Crystal & Symmetry & Functional & Result \\
\hline
Y3RhAl3Sn2 & P-62m & r²SCAN & unscreened plasma energy of free electrons 2.96 eV; least unscreened plasma energy over polarisations 2.89 eV; lowest plasmon 14.36 eV; sunlight absorbed by an opaque piece 51 %; daylight through a 10 nm film 22 %; width of hyperbolic range 0.00 eV \\
ScHfIrAu & P4mm & r²SCAN & unscreened plasma energy of free electrons 4.77 eV; least unscreened plasma energy over polarisations 3.96 eV; lowest plasmon 12.80 eV; plasmonic quality −ε1/ε2 at 633 nm 0.52; sunlight absorbed by an opaque piece 41 %; daylight through a 10 nm film 45 % \\
La4Mg3Al & No. 166 & r²SCAN & unscreened plasma energy of free electrons 2.48 eV; least unscreened plasma energy over polarisations 2.28 eV; lowest plasmon 5.00 eV; plasmonic quality −ε1/ε2 at 633 nm 0.23; sunlight absorbed by an opaque piece 40 %; daylight through a 10 nm film 22 % \\
Ca2Zn2Ga & No. 12 & r²SCAN & unscreened plasma energy of free electrons 3.86 eV; least unscreened plasma energy over polarisations 2.68 eV; lowest plasmon 11.82 eV; plasmonic quality −ε1/ε2 at 633 nm 0.45; sunlight absorbed by an opaque piece 37 %; daylight through a 10 nm film 32 % \\
ScCuSi & No. 186 & r²SCAN & unscreened plasma energy of free electrons 1.84 eV; least unscreened plasma energy over polarisations 1.19 eV; lowest plasmon 15.87 eV; sunlight absorbed by an opaque piece 48 %; daylight through a 10 nm film 18 %; width of hyperbolic range 0.00 eV \\
Pd3Pt3Sn2 & No. 47 & r²SCAN & unscreened plasma energy of free electrons 2.12 eV; least unscreened plasma energy over polarisations 1.92 eV; plasmonic quality −ε1/ε2 at 633 nm 0.08; sunlight absorbed by an opaque piece 38 %; daylight through a 10 nm film 13 %; mean interband ε2 from 800 to 2500 nm 35 \\
TiTaCrMn & No. 216 & r²SCAN & unscreened plasma energy of free electrons 5.50 eV; lowest plasmon 10.51 eV; sunlight absorbed by an opaque piece 45 %; daylight through a 10 nm film 16 %; mean interband ε2 from 800 to 2500 nm 15 \\
YMg6Ag4 & No. 187 & r²SCAN & unscreened plasma energy of free electrons 5.37 eV; least unscreened plasma energy over polarisations 4.71 eV; lowest plasmon 10.34 eV; plasmonic quality −ε1/ε2 at 633 nm 0.72; sunlight absorbed by an opaque piece 25 %; daylight through a 10 nm film 28 % \\
Ag2Ga4Al3 & No. 12 & r²SCAN & unscreened plasma energy of free electrons 6.70 eV; least unscreened plasma energy over polarisations 5.32 eV; lowest plasmon 13.41 eV; plasmonic quality −ε1/ε2 at 633 nm 0.78; sunlight absorbed by an opaque piece 21 %; daylight through a 10 nm film 12 % \\
In5Ga2Sn5 & No. 12 & r²SCAN & unscreened plasma energy of free electrons 7.45 eV; least unscreened plasma energy over polarisations 6.65 eV; lowest plasmon 12.33 eV; plasmonic quality −ε1/ε2 at 633 nm 1.9; sunlight absorbed by an opaque piece 12 %; daylight through a 10 nm film 12 % \\
CoPt4 & I4/mmm & r²SCAN & unscreened plasma energy of free electrons 7.07 eV; least unscreened plasma energy over polarisations 5.48 eV; plasmonic quality −ε1/ε2 at 633 nm 0.79; sunlight absorbed by an opaque piece 24 %; daylight through a 10 nm film 18 %; width of hyperbolic range 0.00 eV \\
LuPdGa2 & Cmcm & r²SCAN & unscreened plasma energy of free electrons 4.70 eV; least unscreened plasma energy over polarisations 4.56 eV; lowest plasmon 14.42 eV; plasmonic quality −ε1/ε2 at 633 nm 0.15; sunlight absorbed by an opaque piece 42 %; daylight through a 10 nm film 25 % \\
Mg2Cu2In & No. 12 & r²SCAN & unscreened plasma energy of free electrons 6.65 eV; least unscreened plasma energy over polarisations 5.41 eV; lowest plasmon 11.81 eV; plasmonic quality −ε1/ε2 at 633 nm 0.21; sunlight absorbed by an opaque piece 26 %; daylight through a 10 nm film 19 % \\
Sc3SbTe2 & No. 15 & r2SCAN+rVV10 & unscreened plasma energy of free electrons 3.91 eV; least unscreened plasma energy over polarisations 3.32 eV; lowest plasmon 16.39 eV; sunlight absorbed by an opaque piece 59 %; daylight through a 10 nm film 51 %; width of hyperbolic range 0.00 eV \\
Mg2Rh5AgB2 & No. 127 & r²SCAN & unscreened plasma energy of free electrons 4.56 eV; least unscreened plasma energy over polarisations 2.48 eV; lowest plasmon 15.25 eV; plasmonic quality −ε1/ε2 at 633 nm 0.18; sunlight absorbed by an opaque piece 39 %; daylight through a 10 nm film 25 % \\
SrIrZn2Ga & P4/mmm & r²SCAN & unscreened plasma energy of free electrons 2.86 eV; least unscreened plasma energy over polarisations 2.79 eV; lowest plasmon 0.82 eV; width of clear window above plasmon 0.08 eV; sunlight absorbed by an opaque piece 63 %; daylight through a 10 nm film 39 % \\
LaMnNi4 & No. 65 & r²SCAN & unscreened plasma energy of free electrons 3.90 eV; least unscreened plasma energy over polarisations 3.61 eV; lowest plasmon 8.34 eV; plasmonic quality −ε1/ε2 at 633 nm 0.19; sunlight absorbed by an opaque piece 39 %; daylight through a 10 nm film 23 % \\
HfIn2 & No. 62 & r²SCAN & unscreened plasma energy of free electrons 4.18 eV; least unscreened plasma energy over polarisations 3.78 eV; lowest plasmon 12.95 eV; sunlight absorbed by an opaque piece 44 %; daylight through a 10 nm film 19 %; width of hyperbolic range 0.00 eV \\
ScTiFeCo & No. 216 & r²SCAN & unscreened plasma energy of free electrons 3.74 eV; lowest plasmon 14.73 eV; sunlight absorbed by an opaque piece 44 %; daylight through a 10 nm film 19 %; mean interband ε2 from 800 to 2500 nm 31 \\
La2Pd4InGa & P-3m1 & r²SCAN & unscreened plasma energy of free electrons 4.78 eV; least unscreened plasma energy over polarisations 3.36 eV; lowest plasmon 10.49 eV; plasmonic quality −ε1/ε2 at 633 nm 0.54; sunlight absorbed by an opaque piece 40 %; daylight through a 10 nm film 48 % \\
LaScSi3 & No. 63 & r²SCAN & unscreened plasma energy of free electrons 3.22 eV; least unscreened plasma energy over polarisations 2.53 eV; lowest plasmon 14.80 eV; plasmonic quality −ε1/ε2 at 633 nm 0.17; sunlight absorbed by an opaque piece 43 %; daylight through a 10 nm film 29 % \\
ScPt2Ga & No. 63 & r²SCAN & unscreened plasma energy of free electrons 4.24 eV; least unscreened plasma energy over polarisations 3.31 eV; lowest plasmon 13.50 eV; sunlight absorbed by an opaque piece 46 %; daylight through a 10 nm film 26 %; width of hyperbolic range 0.00 eV \\
Rh4Sb3As & Pm & r²SCAN & unscreened plasma energy of free electrons 3.12 eV; least unscreened plasma energy over polarisations 2.80 eV; lowest plasmon 19.55 eV; sunlight absorbed by an opaque piece 49 %; daylight through a 10 nm film 24 %; width of hyperbolic range 0.00 eV \\
YSc2Ru & Immm & r²SCAN & unscreened plasma energy of free electrons 3.47 eV; least unscreened plasma energy over polarisations 2.75 eV; lowest plasmon 12.29 eV; sunlight absorbed by an opaque piece 46 %; daylight through a 10 nm film 27 %; width of hyperbolic range 0.00 eV \\
CaNiAu & Imma & r²SCAN & unscreened plasma energy of free electrons 3.47 eV; least unscreened plasma energy over polarisations 3.20 eV; lowest plasmon 9.39 eV; plasmonic quality −ε1/ε2 at 633 nm 0.47; sunlight absorbed by an opaque piece 35 %; daylight through a 10 nm film 28 % \\
CsTlPb & Cm & r²SCAN & unscreened plasma energy of free electrons 2.89 eV; least unscreened plasma energy over polarisations 0.50 eV; lowest plasmon 7.58 eV; sunlight absorbed by an opaque piece 56 %; daylight through a 10 nm film 37 %; width of hyperbolic range 0.52 eV \\
CaFe2Al & No. 51 & r²SCAN & unscreened plasma energy of free electrons 3.92 eV; least unscreened plasma energy over polarisations 3.43 eV; lowest plasmon 13.35 eV; plasmonic quality −ε1/ε2 at 633 nm 0.21; sunlight absorbed by an opaque piece 41 %; daylight through a 10 nm film 31 % \\
Sc8SnS4 & No. 87 & r²SCAN & unscreened plasma energy of free electrons 1.95 eV; least unscreened plasma energy over polarisations 1.52 eV; lowest plasmon 16.84 eV; plasmonic quality −ε1/ε2 at 633 nm 0.03; sunlight absorbed by an opaque piece 48 %; daylight through a 10 nm film 37 % \\
Mg2B & No. 160 & r²SCAN & unscreened plasma energy of free electrons 6.02 eV; least unscreened plasma energy over polarisations 5.18 eV; lowest plasmon 5.16 eV; plasmonic quality −ε1/ε2 at 633 nm 1.2; sunlight absorbed by an opaque piece 17 %; daylight through a 10 nm film 23 % \\
TiPdPtGa & No. 119 & r²SCAN & unscreened plasma energy of free electrons 2.15 eV; least unscreened plasma energy over polarisations 1.87 eV; lowest plasmon 12.99 eV; sunlight absorbed by an opaque piece 45 %; daylight through a 10 nm film 21 %; width of hyperbolic range 0.00 eV \\
Ag2Au4Sn & No. 65 & r²SCAN & unscreened plasma energy of free electrons 6.62 eV; least unscreened plasma energy over polarisations 6.55 eV; plasmonic quality −ε1/ε2 at 633 nm 1.4; sunlight absorbed by an opaque piece 23 %; daylight through a 10 nm film 32 %; width of hyperbolic range 0.00 eV \\
SrGa3Al & No. 107 & r²SCAN & unscreened plasma energy of free electrons 4.70 eV; least unscreened plasma energy over polarisations 2.80 eV; lowest plasmon 12.88 eV; sunlight absorbed by an opaque piece 38 %; daylight through a 10 nm film 17 %; width of hyperbolic range 0.22 eV \\